First-principles data

| Compound | Space group | Case | Functional | Remark | Result | lab value |
|---|---|---|---|---|---|---|
| In1 La2 Lu1 O6 | R3, rhombohedral | - | MACE-MPA-0 (machine-learned potential) | - | elastic constant C44 46.31 GPa; Poisson's ratio (Hill average) 0.339; longitudinal speed of sound in a polycrystal 5.023 km/s; transverse speed of sound in a polycrystal 2.482 km/s; elastic Debye temperature 332.4 K | - |
| LiSbS2 | C2/c | -1% biaxial strain in the (100) plane | MACE-MPA-0 (machine-learned potential) | - | volume 21 Å³ per atom | - |
| Pb3 Se1 Te2 | P-3m1, trigonal | at a pressure of 2 GPa | GGA-PBE | - | lattice constant a 4.491 Å; lattice constant c 10.99 Å; density 8.266 g/cm³; mean distance to the nearest neighbour 3.153 Å; shortest distance from Pb to its first shell of neighbours 3.087 Å; longest distance from Pb to its first shell of neighbours 3.222 Å | - |
| Mg1 S4 Zn3 | P-43m, cubic | -0.5% (111) biaxial strain | GGA-PBE | - | volume 21 Å³ per atom | - |
| FeCoPdNi | Pmmm | - | PET-OMat-S (machine-learned potential) | - | energy of formation 0.0 eV per atom | - |
| 4H-ZnS | - | - | DFT-LDA | - | computed smallest direct gap 2.003 eV | band gap = 3.85 eV (4H) |
| Pd2 Si4 V1 Zr1 | P4/mmm, tetragonal | - | GGA-PBEsol | - | energy of formation -0.6 eV per atom | - |
| O6 Sr2 Ti1 Zr1 | P4/mmm, tetragonal | - | GGA-PBE | - | elastic constant C33 307.6 GPa; elastic constant C44 87.81 GPa | - |
| Co1 Cu1 Ti2 | P4/mmm, tetragonal | - | PET-OMat-S (machine-learned potential) | - | energy of formation -0.2 eV per atom | - |
| Mo1 Ru3 Ti2 | P4/mmm, tetragonal | - | PET-OMAD-S (machine-learned potential) | - | elastic constant C44 107.2 GPa; Poisson's ratio (Hill average) 0.312; longitudinal speed of sound in a polycrystal 6.194 km/s; transverse speed of sound in a polycrystal 3.235 km/s; elastic Debye temperature 445.3 K | - |
| Cs1 F6 K1 Ni1 | F-43m, cubic | using the CsRbNiF6 cell parameters | MACE-MPA-0 (machine-learned potential) | without LO-TO splitting | top optical phonon 500 cm⁻¹ | - |
| Cd2 Se1 Te1 | P-4m2, tetragonal | -3% (001) biaxial strain | PBEsol+D3(BJ) | - | volume 30 Å³ per atom | - |
| Ge1 Si5 | C2/m, monoclinic | ε_[001] = -0.5%, uniaxial | GFN1-xTB (tight binding) | - | energy relative to the unstrained cell 0.261 meV/atom; uniaxial stress, positive in tension -0.746 GPa | - |
| Ag1 Pt6 Zn1 | P4/mmm, tetragonal | ε_[100] = +0.5%, uniaxial | GGA-PBEsol | - | lattice constant c 7.792 Å; density 18.69 g/cm³; mean distance to the nearest neighbour 2.730 Å; shortest distance from Pt to its first shell of neighbours 2.715 Å; longest distance from Pt to its first shell of neighbours 2.808 Å; mean transverse strain -0.200 % | - |
| TlSe-type InGaSe2 | - | - | rVV10 | - | volume 27 Å³ per atom | - |
| D022 Mn3Ga | I4/mmm, tetragonal | ε_[100] = +3%, uniaxial | GGA-PBEsol | - | lattice constant c 6.953 Å; density 8.050 g/cm³; mean distance to the nearest neighbour 2.501 Å; shortest distance from Mn to its first shell of neighbours 2.491 Å; longest distance from Mn to its first shell of neighbours 2.641 Å; mean transverse strain -1.315 % | unstrained Mn3Ga (D0_22, I4/mmm): a = 3.91, c = 7.113 Å (polycrystal, annealed at 400 C, XRD Rietveld refinement); unstrained Mn3Ga (tetragonal, I4/mmm): density = 7184 kg/m³ (300 K, from X-ray cell) |
| Nb1 O8 Ti3 | C2/m, monoclinic | - | PET-MAD-S 1.6 (machine-learned potential) | - | volume 11 Å³ per atom | - |
| ScYAl2O6 | P4/mmm | - | MACE-MPA-0 (machine-learned potential) | - | elastic constant C44 103.1 GPa | - |
| AlN | Fm-3m | - | GGA-PBEsol | - | shear modulus (Hill average) 233.1 GPa; Young's modulus (Hill average) 540.5 GPa; energy relative to the wurtzite structure 92.80 meV/atom; Poisson's ratio (Hill average) 0.159; longitudinal speed of sound in a polycrystal 11.82 km/s | AlN (P63mc): shear modulus = 130 GPa, Young's modulus = 320 GPa (ceramic, hot isostatically pressed), Poisson's ratio = 0.25 (ceramic, 298 K), longitudinal speed of sound = 11 km/s |
| CdInTeSe | P4/mmm | - | GGA-PBEsol | - | volume 26 Å³ per atom | - |
| N2 W1 Zr1 | P3m1, trigonal | using the TiWN2 cell parameters | GGA-PBE | - | mean distance to the nearest neighbour 1.932 Å; mean distance from the Zr site to its 4 nearest neighbours 2.029 Å | - |
| Al1 Ga4 P5 | R3m, rhombohedral | - | GFN1-xTB (tight binding) | - | elastic constant C44 34.71 GPa; Poisson's ratio (Hill average) 0.261; Vickers hardness (empirical estimate) 5.885 GPa; longitudinal speed of sound in a polycrystal 5.924 km/s; transverse speed of sound in a polycrystal 3.368 km/s; elastic Debye temperature 396.2 K | - |
| moissanite-6H (SiC) | - | initial symmetry P63mc, configuration 2 | PBE+D3(BJ) | - | energy relative to the P63mc (form 1) structure -0.51 meV/atom | - |
| B2S2Te | I41md | -3.6% uniaxial strain along [110], other dimensions held | GGA-PBE | - | mean distance to the nearest neighbour 1.998 Å; shortest distance from Te to its first shell of neighbours 2.245 Å; longest distance from Te to its first shell of neighbours 2.245 Å | - |
| C4 Dy1 La1 Ni2 | Amm2, orthorhombic | +2.4% (001) biaxial strain | GGA-PBEsol | - | net moment 0.6 μB per atom | - |
| Ge1 Sn1 | R3m, rhombohedral | +0.5% (0001) biaxial strain | GGA-PBEsol | - | volume 29 Å³ per atom | - |
| WSSe | - | sheet | GGA-PBE | - | computed smallest direct gap 1.718 eV | - |
| Al1 In1 N2 | P3m1, trigonal | ε_[0001] = +3%, uniaxial | GGA-PBE | - | volume 13 Å³ per atom | - |
| In1 S2 Ta1 | P-6m2, hexagonal | ε_[1-100] = +0.5%, uniaxial | GGA-PBE | - | density of states within about 0.2 eV of the Fermi level 0.314 states/eV per atom; mean Fermi velocity 5.079 10⁵ m/s; energy relative to the unstrained cell 0.222 meV/atom; uniaxial stress, positive in tension 0.634 GPa | - |
| N1 V1 | P6_3/mmc, hexagonal | NiAs-type starting geometry | DFT-LDA | doubtful: it includes the strain energy of another functional's geometry | energy of formation -1.5 eV per atom | N1 V1 (Fm-3m): formation enthalpy = -1.12 eV/atom (298 K) |
| C1 Gd3 Sn1 | Pm-3m, cubic | using the Gd3AlC cell parameters | GGA-PBE | - | net moment 4.3 μB per atom | - |
| Al3 C3 Sc1 | P6_3/mmc, hexagonal | - | GGA-PBEsol | - | bulk modulus 174 GPa | - |